## H4 N4 Ti3 Zr1 in I4mm, no. 107
DFT (PBEsol) results
volume: 9.8 Å³ per atom